Simulation summary

According to r2SCAN+rVV10, Ge3S5Se (space group Cm) (remark: doubtful) has a m_e* of 0.34 mₑ.

According to DFT-PBEsol, Al3AsCd3Sb2Se3 (space group Cm) has a m_e* of 0.08 mₑ.

At the DFT-r2SCAN level, ordered Cd0.25Zn0.75S0.75Se0.25 (space group R3m) shows a m_e* of 0.17 mₑ.

According to DFT-r2SCAN, Au2Cl2CsI (space group P2_1/m) has a m_e* of 0.54 mₑ.

According to DFT-PBEsol, the magnesium cadmium zinc telluride MgCd2Zn3Te6 (space group P3m1) has a m_e* of 0.08 mₑ.

At the DFT-PBEsol level, RbCdAsF6 (space group P312) (remark: doubtful) shows a m_e* of 3.80 mₑ.

According to DFT-r2SCAN, KHIBr (space group P63mc) has a m_e* of 0.43 mₑ.

According to DFT-PBEsol, manganese orthostannate (Mn2SnO4) (space group Cmmm) has a m_e* of 0.35 mₑ.

According to DFT-r2SCAN, the lead cadmium sulfide Pb5CdS6 (space group P-3m1) has a m_e* of 0.27 mₑ.

At the vdW-DF2 level, C2MnN2SSe (space group Cm) (remark: not the ground state; doubtful) shows a m_e* of 1.67 mₑ.

According to TASK, ZnPb2S3 (space group Immm) has a m_e* of 0.27 mₑ.

According to rVV10, B2C8HgP8 (space group P-3m1) has a m_e* of 1.20 mₑ.

According to optPBE-vdW, Br2HK (space group R-3m) has a m_e* of 0.42 mₑ.

According to DFT (LDA), hexagonal Na3P (space group P63/mmc) has a m_e* of 0.08 mₑ.

According to MS1, Ba4CaBi2O2 (space group P4/mmm) (remark: doubtful: the gap is so narrow that the bands may be inverted) has a m_e* of 0.11 mₑ.

According to DFT (LDA), Ga2S2Te2Zn (space group C2) has a m_e* of 0.22 mₑ.

At the DFT (LDA) level, the sodium indium sulfide NaInS2 (space group P-3m1) shows a m_e* of 0.17 mₑ.

At the DFT-r2SCAN level, MgCdHg2Se4 (space group Pm) shows a m_e* of 0.07 mₑ.

At the DFT-r2SCAN level, BiLaO2Te (space group I4mm) shows a m_e* of 0.21 mₑ.

According to DFT-r2SCAN, Ag2ZnSiTe4 (space group I-4) has a m_e* of 0.11 mₑ.

At the DFT-PBEsol level, Zn2SiO4 (space group P-3m1) shows a m_e* of 0.32 mₑ.

According to DFT-r2SCAN, the rubidium sodium rhodium bromide Rb2NaRhBr6 (space group P-3m1) has a m_e* of 1.11 mₑ.

According to BEEF-vdW, AuN2Te (space group P-1) has a m_e* of 0.83 mₑ.

At the DFT-PBEsol level, the francium selenide Fr2Se3 (space group Cmc2_1) shows a m_e* of 0.47 mₑ.